Computed values

compound; case; method; remark; result
polar orthorhombic (Pca21) Hf0.5Zr0.5O2 with Ga on 6.25% of the cation sites and F on 3.12% of the anion sites; zero external stress, single Hf15Zr15Ga2O62F2 SQS cell, lowest-lying free (unconstrained) switching path found, 32-f.u. cell; HSE06 on r2SCAN+rVV10 geometries; not checked against measurements; ferroelectric switching barrier 41.7 meV per formula unit
wurtzite AlN with Lu on 16.7% of the cation sites; (0001) film at +3% biaxial strain, one quasi-random Al40Lu8N48 cell, uniform polarization reversal through the layered hexagonal structure; r2SCAN meta-GGA; not checked against measurements; "ferroelectric switching barrier 200.6 meV per formula unit; relative energy of the reversed state (initial state = 0, dopants not redistributed) 1.3 meV per formula unit; Ps along c (ΔP/2) 105.8 μC/cm²"
AlN (wurtzite, compensated vacancies, cation sites 2.08% vacant, N sites 2.08% vacant); zero stress, Al47N47 supercell, lowest-energy unconstrained polarization switching path found for 48 formula units; DFT-LDA; not checked against measurements; ferroelectric switching barrier 77.0 meV per formula unit
wz-AlN with a cation-site In concentration of 33.3%; zero pressure, single Al32In16N48 SQS realization, uniform (no nucleation or domain walls) switching through the layered hexagonal structure; r2SCAN meta-GGA; not checked against measurements; "ferroelectric switching barrier 355.7 meV per formula unit; relative energy of the reversed state (initial state = 0, dopants not redistributed) -0.2 meV per formula unit; Ps along c (ΔP/2) 125.3 μC/cm²"
HfO2 in the polar orthorhombic Pca2_1 phase; (001) orientation, 0% biaxial strain, uniform P reversal, SA pathway (O across the cation planes) via Pbcm; r2SCAN+rVV10; not checked against measurements; "ferroelectric switching barrier 169.9 meV per formula unit; Ps along c (ΔP/2) 68.1 μC/cm²"
wurtzite AlN with 8.33% Mg and 4.17% Ta on the cation sublattice; zero external stress, single Al42Mg4Ta2N48 SQS cell, lowest-lying free (unconstrained) switching path found, 48-f.u. cell; HSE06 on r2SCAN+rVV10 geometries; not checked against measurements; ferroelectric switching barrier 80.1 meV per formula unit
vacancy-compensated Ba-doped Pca2₁ ZrO2, Ba on 3.12% of cation sites and vacancies on 1.56% of O sites; (001) film, εxx = εyy = -3%, single SQS cell (Zr31BaO63), lowest unconstrained switching pathway found, 32 f.u. switched; DFT (PBEsol); "not checked against measurements; the path passes a structure below both polar states"; ferroelectric switching barrier 21.5 meV per formula unit
Pca21-phase HfO2 doped with 6.25% Y and 6.25% Sc (cation-site basis) and containing 3.12% compensating O vacancies (O-site basis); 0 GPa, one Hf28Y2Sc2O62 quasirandom supercell, spatially uniform +P to −P switching, tetragonal pathway; DFT-LDA; not checked against measurements; "ferroelectric switching barrier 35.9 meV per formula unit; relative energy of the reversed state (initial state = 0, dopants not redistributed) 17.5 meV per formula unit; Ps along c (ΔP/2) 46.9 μC/cm²"